We ran a calculation of effective masses (r2SCAN on HSE06's structure, without spin-orbit coupling) on SnGeO3 (R-3) and found that its hole mass in the lightest direction is 0.34 mₑ, its hole mass in the heaviest direction is 1.23 mₑ, its holes' distance to the next band at their edge is 2.02 eV, its electrons' least distance to the next band, among the states near their edge is 0.51 eV, its holes' least distance to the next band, among the states near their edge is 1.82 eV and its distance from the electrons' edge to the other spin's is 0.00 eV.
We ran a calculation of effective masses (r2SCAN on HSE06's structure, without spin-orbit coupling) on BaCu2O2 (Fmmm) and found that its hole mass in the lightest direction is 0.301 mₑ, its hole mass in the heaviest direction is 3.70 mₑ and its holes' distance to the next band at their edge is 1.05 eV.
We ran r2SCAN meta-GGA on CaGeS2 (P21/m) and found that its hole mass in the lightest direction is 0.14 mₑ, its hole mass in the heaviest direction is 2.29 mₑ, its density-of-states mass of the holes is 0.60 mₑ, its holes' distance to the next band at their edge is 1.51 eV, its holes' least distance to the next band, among the states near their edge is 1.34 eV and its distance from the holes' edge to the other spin's is 0.00 eV.
When SrGeTeO6 (P312) is calculated with a calculation of effective masses (r2SCAN on HSE06's structure, without spin-orbit coupling), the hole mass in the lightest direction is 6.20 mₑ, the hole mass in the heaviest direction is 9.63 mₑ, the holes' distance to the next band at their edge is 0.29 eV, the electrons' least distance to the next band, among the states near their edge is 2.82 eV and the holes' least distance to the next band, among the states near their edge is 0.04 eV.
We ran a calculation of effective masses (r2SCAN on HSE06's structure, without spin-orbit coupling) on SrInGaO4 (I-4) and found that its hole mass in the lightest direction is 0.89 mₑ, its hole mass in the heaviest direction is 2.97 mₑ, its holes' distance to the next band at their edge is 0.48 eV, its least vertical distance from the electrons' band to the next, near its edge, in r2SCAN is 3.55 eV and its holes' least distance to the next band, among the states near their edge is 0.39 eV.
We ran a calculation of effective masses (r2SCAN on HSE06's structure, without spin-orbit coupling) on perovskite bismuth indate (Pna21) and found that its hole mass in the lightest direction is 2.55 mₑ, its hole mass in the heaviest direction is 4.24 mₑ, its holes' distance to the next band at their edge is 0.00 eV, its electrons' least distance to the next band, among the states near their edge is 0.00 eV, its holes' least distance to the next band, among the states near their edge is 0.00 eV and its distance from the electrons' edge to the other spin's is 0.00 eV.
We ran r2SCAN meta-GGA on RbIn4Br5 (P4/mmm) and found that its hole mass in the lightest direction is 0.45 mₑ, its hole mass in the heaviest direction is 4.43 mₑ, its density-of-states mass of the holes is 1.10 mₑ, its holes' distance to the next band at their edge is 0.59 eV, its holes' least distance to the next band, among the states near their edge is 0.39 eV and its distance from the holes' edge to the other spin's is 0.00 eV.
When Cs2O (R-3m) is calculated with a calculation of effective masses (r2SCAN on HSE06's structure, without spin-orbit coupling), the hole mass in the lightest direction is 3.64 mₑ, the hole mass in the heaviest direction is 9.09 mₑ, the holes' distance to the next band at their edge is 0.26 eV, the electrons' least distance to the next band, among the states near their edge is 2.91 eV and the holes' least distance to the next band, among the states near their edge is 0.12 eV.
We ran a calculation of effective masses (r2SCAN on HSE06's structure, without spin-orbit coupling) on double perovskite barium magnesium tungstate and found that its hole mass in the lightest direction is 2.27 mₑ, its hole mass in the heaviest direction is 2.27 mₑ, its holes' distance to the next band at their edge is 0.00 eV, its electrons' least distance to the next band, among the states near their edge is 0.77 eV and its holes' least distance to the next band, among the states near their edge is 0.00 eV.
When ZnInPS (Pmn21) is calculated with a calculation of effective masses (r2SCAN on HSE06's structure, without spin-orbit coupling), the hole mass in the lightest direction is 0.14 mₑ, the holes' distance to the next band at their edge is 0.46 eV, the electrons' least distance to the next band, among the states near their edge is 0.74 eV, the holes' least distance to the next band, among the states near their edge is 0.40 eV and the mean mass of the heavier carrier in r2SCAN is 0.34 mₑ.
When SnSe (tin(II) selenide) (Pnma) is calculated with a calculation of effective masses (r2SCAN on HSE06+D3's structure, without spin-orbit coupling), the hole mass in the lightest direction is 0.09 mₑ, the hole mass in the heaviest direction is 0.79 mₑ, the holes' distance to the next band at their edge is 0.46 eV, the electrons' least distance to the next band, among the states near their edge is 0.85 eV and the holes' least distance to the next band, among the states near their edge is 0.11 eV. When it is measured, the hole mass is 0.15 m_e (orthorhombic, density-of-states).
We ran a calculation of effective masses (r2SCAN on HSE06's structure, without spin-orbit coupling) on SrZnO2 (strontium zinc oxide) (Pnma) and found that its hole mass in the lightest direction is 0.90 mₑ, its hole mass in the heaviest direction is 29.91 mₑ, its holes' distance to the next band at their edge is 0.01 eV, its electrons' least distance to the next band, among the states near their edge is 1.27 eV and its holes' least distance to the next band, among the states near their edge is 0.00 eV.
We ran a calculation of effective masses (r2SCAN on HSE06's structure, without spin-orbit coupling) on rutile TiO2 (P42/mnm) and found that its hole mass in the lightest direction is 1.934 mₑ, its hole mass in the heaviest direction is 2.821 mₑ and its holes' distance to the next band at their edge is 0.46 eV. As measured, TiO2 (anatase, I41/amd) has a hole mass of 0.8 m_e.
We ran a calculation of effective masses (r2SCAN on HSE06's structure, without spin-orbit coupling) on Cd2BeO3 (Cmc21) and found that its hole mass in the lightest direction is 0.76 mₑ, its hole mass in the heaviest direction is 7.25 mₑ, its holes' distance to the next band at their edge is 0.02 eV, its electrons' least distance to the next band, among the states near their edge is 3.92 eV and its holes' least distance to the next band, among the states near their edge is 0.00 eV.
We ran a calculation of effective masses (r2SCAN on HSE06's structure, without spin-orbit coupling) on K2RhInH6 (R-3m) and found that its hole mass in the lightest direction is 0.19 mₑ, its hole mass in the heaviest direction is 0.36 mₑ, its holes' distance to the next band at their edge is 1.78 eV, its electrons' least distance to the next band, among the states near their edge is 0.21 eV, its holes' least distance to the next band, among the states near their edge is 1.68 eV and its distance from the electrons' edge to the other spin's is 0.00 eV.
We ran a calculation of effective masses (r2SCAN on HSE06's structure, without spin-orbit coupling) on BaCa6O7 (Immm) and found that its hole mass in the lightest direction is 0.26 mₑ, its holes' distance to the next band at their edge is 1.05 eV, its electrons' least distance to the next band, among the states near their edge is 0.30 eV and its holes' least distance to the next band, among the states near their edge is 0.84 eV.